DFT results

At the HSE06 ΔSCF on r²SCAN+rVV10 geometries level, a Si atom (in ClH2OSi; bonded to H, O and Cl, and to O of the surface) of the adsorbed product of the step O-SiHCl2* + H2O → O-SiHCl(OH)* + HCl (earlier: SiHCl3 binds at O-H and loses Cl as HCl) on silanol-terminated SiO2 (α-cristobalite, (101) face) with 4.9 single ≡Si–OH sites per nm² (adsorbed at a surface density of 0.61 × 10¹⁴ per cm²) (remark: its lab check passed, but had no case like this; the product may have lower forms) shows a core-level Si 2p3/2 binding energy (from the vacuum level of the adsorbate-free surface, calibrated to one measured line) of 108.55 eV and a core-level Si 2p3/2 binding-energy shift (relative to the substrate's own line) of -0.14 eV.
At the transition-state theory on r²SCAN+rVV10 level, the reaction SiHCl* → Si* + HCl(g) (elimination from an adsorbed fragment; the group's Cl leaves with one of its own H atoms) bridging the two atoms of one dimer (Ge and Ge) on Ge-monolayer-covered Si(001)-(2×1), H-terminated except at the reaction site (2.36 nm² slab cell) (remark: not checked against measurements) shows a log10 of the rate constant of crossing the barrier in s⁻¹ (400 °C) of -5.3, a log10 of the rate constant of crossing the barrier in s⁻¹ (600 °C) of -0.9, a log10 of the rate constant of crossing the barrier in s⁻¹ (800 °C) of 1.8 and a log10 of the rate constant of crossing the barrier in s⁻¹ (1000 °C) of 3.7.
According to rev-vdW-DF2//r²SCAN+rVV10, the removal of one surface atom as CF(g) on diamond(100) slab with F surface coverage of 2.0 atoms per square nanometre, built from the bare (2×1) surface with symmetric dimers (lateral cell area of 1.01 nm²) (remark: not checked against measurements; an upper bound; its electronic state is in doubt; r2SCAN+rVV10's magnetism here may be an artefact) has a removal energy (at the easiest site found, with any ligands taken from the surface) of 8.53 eV.
At the HSE06 on r²SCAN geometries level, an ordered alloy with Y on 1 of 8 Al sites in AlN (P63mc) (wurtzite structure, neutral Al7YN8 cell of symmetry P3m1, in tension along [0001], other stresses relaxed) (remark: not checked against measurements; earlier instabilities weren't tested) shows an ideal tensile strength (estimated at r2SCAN's peak strain) of 30.2 GPa.
At the DFT-r2SCAN level, an O atom (bonded to 1 Ga and 2 Zn; 3.96 Å from the defect) at interstitial H (charge -1; as H on metal; nearest metals Zn at 1.6 Å, Zn at 1.7 Å, Ga at 3.7 Å, In at 3.8 Å and Zn at 3.9 Å) in amorphous InGaZnO4 with a low mass density of 4.75 g cm⁻³ (remark: not checked against measurements; a learned potential made the glass; usually not the lowest form at this charge; includes a lasting rearrangement of the glass; without the cell's charged background, about 0.2 eV higher per unit of positive charge; with the core hole its sign may differ) shows an initial-state O 1s binding-energy shift (relative to its element's mean in the defect-free film) of -0.17 eV and an initial-state O 1s binding-energy shift (relative to the same atom without the defect) of 0.03 eV.
At the RPBE-D3//r²SCAN+rVV10 level, atomic sulfur on clean p(2×2)-reconstructed Si(100) with asymmetric dimers (adsorbate surface density 0.85 × 10¹⁸ m⁻²) (remark: the same calculation in r2SCAN+rVV10 missed its lab check) shows an adsorption energy (negative if bound) of -4.55 eV.
At the RPBE ΔSCF on r²SCAN+rVV10 geometries level, a surface Mo atom (bonded to 10 Mo, and to Hf of the adsorbate; 0.1 Å below the adsorbate-free surface's top heavy atom) beside intact adsorbed Hf(OMe)4 on uncovered (110) face of molybdenum (adsorbed at a surface density of 0.89 × 10¹⁴ per cm²) (remark: its lab check passed, but had no case like this) shows a core-level Mo 3d5/2 binding energy (from the Fermi level, calibrated to one measured line) of 227.41 eV and a core-level Mo 3d5/2 binding-energy shift (relative to the substrate's own line) of -0.49 eV.
According to rev-vdW-DF2, Cu in place of one Al atom in the top plane of the Al/Sc-terminated Al3Sc(111) surface (remark: this method missed its lab check on pure metals) has a substitution energy (Cu taken from solid Cu, Al returned to solid Al) of 0.61 eV and a segregation energy (from the like site 4.9 Å deep, negative if this site is favored) of 0.31 eV.
At the rev-vdW-DF2 level, an adlayer of CH3 on Al-terminated γ-TiAl(110) (1.37 nm² cell) (remark: not checked against measurements) shows a mean adsorption energy per adsorbate (negative if bound) (0.7 per nm²) of -1.87 eV.
According to PBE0-D3(BJ) on r²SCAN+rVV10 geometries, the reaction Si-O + HF → Si-F + H-O of one molecule with one Si-O bond in amorphous SiOCN with 11% H (modelled as Si40O40N18C10H14) (at one 1.66 Å bond picked as typical, with the attacked Si bonded to 2 O, 1 N and 1 C, and the leaving O to 2 Si at an angle of 120° to the bond) (remark: barely checked against measurements; the glass is a bond-switching model; probably about 0.2 eV too low, to judge by coupled cluster on molecules; the attacked bond doesn't fully break) has a transition-state energy (relative to the free gas and the empty glass) of 1.38 eV and an activation barrier (from the molecule's lowest state beside the bond) of 1.80 eV.
At the ωB97M-V/SMD//B3LYP-D4 level, the aqueous oxidation of the Si-Si bond of SiH2-SiH2 in the ring SiH2(SiH2)5 (a cluster model of amorphous silicon) by HO2⁻ (3 further explicit waters, etchant at 1 mol/L, multistep oxidation) (remark: this method missed its lab check) shows a gas-phase electronic part of the Gibbs energy barrier at 25 °C of -95.4 kJ/mol, a continuum solvation part of the Gibbs energy barrier at 25 °C of 86.5 kJ/mol, a zero-point part of the Gibbs energy barrier at 25 °C of 3.8 kJ/mol, a thermal enthalpy part of the Gibbs energy barrier at 25 °C of 1.6 kJ/mol and an entropic (-TΔS) part of the Gibbs energy barrier at 25 °C of 51.6 kJ/mol.
According to RPBE-D3//r²SCAN+rVV10, F2 adsorbed on 4H-SiC(0001) with monolayer OH termination of the top Si atoms (coverage 1.02 per nm², reacted: split into F (on Si) and HF (with H from the surface, unbound), 1 F-F bond opened) (remark: not checked against measurements; an idealized termination; other products may be lower) has a reactive adsorption energy from the gas (negative if exothermic) of -3.34 eV.